{"formula": "ilmenite-type MgGeO3", "sg": "R-3", "xc": "DFT-PBEsol", "formation enthalpy [eV atom⁻¹]": -2.2, "lab value": "MgGeO3 (phase not stated): formation enthalpy -1208.3 kJ/mol (298 K)"}
{"formula": "Li₂HfF₆", "sg": "P-31m, no. 162", "case": "neutral Li-site vacancy (V_Li), supercell size: 27 atoms, reference: pure elements", "xc": "MS2", "remark": "doubtful: it includes the strain energy of another functional's geometry", "energy of formation [eV]": 7.6}
{"formula": "AgInSTe", "sg": "R3m", "case": "(11-20) surface, 4.0 Å film", "xc": "DFT-PBEsol", "ionization potential [eV]": 5.9}
{"formula": "Co₂PBr", "sg": "P-6m2, no. 187", "xc": "MACE-MPA-0 (machine-learned potential)", "lowest zone-centre optic mode frequency (negative when imaginary) [cm⁻¹]": 57.87}
{"formula": "ordered Mg₀.₅Zn₀.₅S₀.₅Se₀.₅", "sg": "P3m1, no. 156", "case": "neutral Se-site vacancy (V_Se) (next to 1 Mg and 3 Zn), supercell size: 48 atoms, reference: pure elements", "xc": "RPBE+D3", "remark": "doubtful: it includes the strain energy of another functional's geometry", "energy of formation [eV]": 3.7}
{"formula": "H-phase Ti₂AlN", "case": "Sn atom occupying a Ti lattice site (Sn_Ti), 1-in-16 replacement", "xc": "DFT (r2SCAN)", "density of electronic states g(E) within roughly 0.4 eV on either side of the Fermi level [states/eV per atom]": 0.415}
{"formula": "NiSi", "case": "(001) film, around 8 Å in thickness", "xc": "revPBE", "work function [eV]": 4.4}
{"formula": "PtPdSe₂S₂", "sg": "Pc, no. 7", "case": "sheet, 1L", "xc": "HSE06@PBE", "remark": "doubtful", "ionization potential [eV]": 6.4}
{"formula": "LaAu₂Si₂", "sg": "I4/mmm, no. 139", "case": "Li atom occupying an Au lattice site (Li_Au), 1-in-10 replacement", "xc": "DFT-PBE", "unit-cell parameter a [Å]": 4.362, "c [Å]": 10.35, "⟨d⟩ from the doped site to its 4 NNs [Å]": 2.621, "atomic volume change ΔΩ/Ω_0 [%]": -0.658}
{"formula": "FePtSi₂", "sg": "P2₁, no. 4", "case": "(001) surface plane, d_slab = 14.1 Å", "xc": "DFT-PBE", "remark": "doubtful", "mean nearest-neighbour distance [Å]": 2.361, "film thickness t from the outermost nuclear positions [Å]": 13.07, "minimum atomic pair distance r_min [Å]": 2.284}
{"formula": "KO₃Br", "sg": "R3m, no. 160", "case": "(11-20) surface plane, d_slab = 14.8 Å", "xc": "PBEsol+D3", "calculated minimum direct band gap [eV]": 3.887}
{"formula": "NbVN₂", "sg": "P-6, no. 174", "xc": "DFT-PBEsol", "formation enthalpy [eV atom⁻¹]": -1.3}